DFT results

BaSrAg₅Al₅ (Amm2, #38) by DFT-r2SCAN (remark: metallic, and in good metals electrons carry most of the heat) -> K/G 1.88, longitudinal speed of sound 4.34 km/s, speed of sound (transverse waves) 2.42 km/s, vm 2.69 km/s, T_Debye 287 K, minimum phonon thermal conductivity 0.66 W/mK
KInTe2 (I4/mcm) by r2SCAN+rVV10 -> K/G 1.55, longitudinal speed of sound 2.84 km/s, speed of sound (transverse waves) 1.67 km/s, vm 1.85 km/s, T_Debye 170 K, minimum phonon thermal conductivity 0.33 W/mK
Mn₃Pd₃Pt₂ (Cmmm, #65) by DFT-r2SCAN (remark: metallic, and in good metals electrons carry most of the heat) -> K/G 2.37, longitudinal speed of sound 4.62 km/s, speed of sound (transverse waves) 2.40 km/s, vm 2.69 km/s, T_Debye 326 K, minimum phonon thermal conductivity 0.87 W/mK
Y₃InAl (Cmcm, #63) by DFT-r2SCAN (remark: metallic, and in good metals electrons carry most of the heat) -> K/G 1.69, longitudinal speed of sound 4.51 km/s, speed of sound (transverse waves) 2.60 km/s, vm 2.88 km/s, T_Debye 287 K, minimum phonon thermal conductivity 0.60 W/mK
ZnVO3 (Cmcm) by r2SCAN+U -> K/G 4.47, longitudinal speed of sound 6.65 km/s, speed of sound (transverse waves) 2.76 km/s, vm 3.12 km/s, T_Debye 387 K, minimum phonon thermal conductivity 1.2 W/mK
NiSn₃ (P6₃/m, #176) by DFT-r2SCAN (remark: metallic, and in good metals electrons carry most of the heat) -> K/G 1.91, longitudinal speed of sound 3.74 km/s, speed of sound (transverse waves) 2.07 km/s, vm 2.31 km/s, T_Debye 246 K, minimum phonon thermal conductivity 0.56 W/mK
Sr₂ZnAsP (Cmc2₁, #36) by r2SCAN+rVV10 -> K/G 2.00, longitudinal speed of sound 4.21 km/s, speed of sound (transverse waves) 2.31 km/s, vm 2.57 km/s, T_Debye 259 K, minimum phonon thermal conductivity 0.56 W/mK
La2YScO6 (P21/c) by DFT-r2SCAN -> K/G 2.14, longitudinal speed of sound 6.55 km/s, speed of sound (transverse waves) 3.51 km/s, vm 3.92 km/s, T_Debye 481 K, minimum phonon thermal conductivity 1.3 W/mK